DFT results

An Al vacancy defect in theta-Al2O3 (charge -1, spin 1, on the Al site with 4 O at a mean 1.77 Å, about C2h symmetry, nucleus: Al with 4 O at 1.74 to 1.81 Å, 3.36 Å from the atom with the most spin, mean of 4 alike) was studied in HSE (remark: the isotropic part lacks core polarization), where its ²⁷Al Fermi contact coupling A_iso equals -0.28 MHz and its axial hyperfine coupling constant b of ²⁷Al with A∥ = a + 2b equals 0.21 MHz.